Simulation summary

[PBE+D3(BJ)] PtSnHfSe6 (P3m1, #156), uniaxial ε_[1-100] = +2%, ε_⊥ = 0: mean NN distance = 2.642 Å, minimum first-shell distance around Se = 2.529 Å, longest Se–neighbour distance in the first coordination sphere = 2.741 Å
[r2SCAN] Si8C7Ge (Pm, #6), uniaxial ε_[001] = +2.4%, ε_⊥ = 0: mean NN distance = 1.926 Å, minimum first-shell distance around Ge = 2.200 Å, longest Ge–neighbour distance in the first coordination sphere = 2.263 Å
[PBE] GeC (Cm), on the lattice of SiC: mean NN distance = 1.743 Å, average distance from the Ge site to the atoms in its nearest-neighbour shell = 1.952 Å
[PBEsol] ilmenite-type ZnTiO3 (R-3), +2.4% biaxial strain in the (11-20) plane, other dimensions held: mean NN distance = 1.912 Å, minimum first-shell distance around Ti = 1.874 Å, longest Ti–neighbour distance in the first coordination sphere = 2.118 Å
[rev-vdW-DF2] ordered PbS0.25Se0.25Te0.5, ultrathin sheet: mean NN distance = 2.939 Å, vertical distance between the top and bottom atoms = 9.486 Å, a-axis length = 4.450 Å, average distance from the Pb site to the atoms in its nearest-neighbour shell = 3.007 Å
[PBEsol] C15 Ni2Sc, ε_biax = +1% in the (001) plane, all other strains zero: mean NN distance = 2.557 Å, minimum first-shell distance around Ni = 2.421 Å, longest Ni–neighbour distance in the first coordination sphere = 2.433 Å
[r2SCAN] ordered Hf1.5Zr1.5C2 (P3m1, #156), in the unit cell of Hf3Ti3C4: mean NN distance = 2.198 Å, average distance from the Zr site to the atoms in its nearest-neighbour shell = 2.248 Å
[PBEsol] Al2SiO5 (Pnnm, #58), uniaxial ε_[001] = +4.5%, ε_⊥ = 0: mean NN distance = 1.724 Å, minimum first-shell distance around O = 1.639 Å, longest O–neighbour distance in the first coordination sphere = 1.868 Å
[PBE] yttrium iodide (YI3), ultrathin sheet: mean NN distance = 3.043 Å, vertical distance between the top and bottom atoms = 3.535 Å, a-axis length = 7.699 Å, average Y-site bond length (6 nearest neighbors) = 3.043 Å
[PBEsol] MoHf2CN2 (P3m1, #156), in the unit cell of Ti2MoCN2: mean NN distance = 2.105 Å, average Hf-site bond length (6 nearest neighbors) = 2.140 Å
[r2SCAN] ordered Ge0.125Si0.875 (R3m, #160), in the unit cell of PbSi7: mean NN distance = 2.427 Å, average Ge-site bond length (4 nearest neighbors) = 2.452 Å
[PBE] ordered Sn1.5Ge1.5N4 (R3, #146), ε_biax = +1.6% in the (0001) plane, all other strains zero: mean NN distance = 1.923 Å, minimum first-shell distance around N = 1.858 Å, longest N–neighbour distance in the first coordination sphere = 2.084 Å
[PBE] BaCsClI2 (P4/mmm, #123), in the unit cell of CsPbClI2: mean NN distance = 3.287 Å, average Ba-site bond length (6 nearest neighbors) = 3.098 Å
[PBEsol] Ni4GeSi3 (Pm), on the lattice of Pt4GeSi3: mean NN distance = 2.394 Å, average Ni-site bond length (10 nearest neighbors) = 2.685 Å
[PBEsol] TaTiS2Te2, ultrathin sheet, in the unit cell of HfTaS2Te2: mean NN distance = 2.557 Å, vertical distance between the top and bottom atoms = 3.708 Å, average Ti-site bond length (6 nearest neighbors) = 2.658 Å
[PBE] ordered NbS1.5Te0.5, ultrathin sheet: mean NN distance = 2.523 Å, vertical distance between the top and bottom atoms = 3.596 Å, a-axis length = 3.354 Å, b-axis lattice constant = 5.969 Å, average Nb-site bond length (6 nearest neighbors) = 2.570 Å
[PBE] NbSSe, sheet: mean NN distance = 2.523 Å, vertical distance between the top and bottom atoms = 3.231 Å, a-axis length = 3.409 Å, average Nb-site bond length (6 nearest neighbors) = 2.548 Å
[PBE] hafnium disulfide (HfS2), ultrathin sheet: mean NN distance = 2.555 Å, vertical distance between the top and bottom atoms = 2.890 Å, a-axis length = 3.650 Å, average Hf-site bond length (6 nearest neighbors) = 2.555 Å
[PBE] Na2Ga (I4/mcm), on the lattice of Na2Au: mean NN distance = 3.014 Å, average Ga-site bond length (10 nearest neighbors) = 3.048 Å
[PBE] Y2Al3BN6 (P3m1), on the lattice of Sc2Al3BN6: mean NN distance = 1.820 Å, average Y-site bond length (4 nearest neighbors) = 2.117 Å
[PBEsol] ordered Hf0.5Zr0.5N (C2/m, #12), ε_biax = +2.4% in the (010) plane, all other strains zero: mean NN distance = 2.272 Å, minimum first-shell distance around Zr = 2.297 Å, longest Zr–neighbour distance in the first coordination sphere = 2.348 Å
[PBE+D3(BJ)] ordered GaTe0.25Se0.25S0.5 (P3m1, #156), ε_biax = +1.6% in the (0001) plane, all other strains zero: mean NN distance = 2.466 Å, minimum first-shell distance around Se = 2.501 Å, longest Se–neighbour distance in the first coordination sphere = 2.501 Å
[PBE] GaLaBaO4 (I4mm, #107), +3% uniaxial deformation along [001] (remark: doubtful): mean NN distance = 2.153 Å, longest O–neighbour distance in the first coordination sphere = 2.679 Å
[PBEsol] BiSbSe2Te, sheet, +1% uniaxial strain along a shortest lattice vector: mean NN distance = 2.882 Å, vertical distance between the top and bottom atoms = 7.160 Å, minimum first-shell distance around Te = 3.129 Å, longest Te–neighbour distance in the first coordination sphere = 3.214 Å, transverse in-plane strain ε_trans = -0.301 %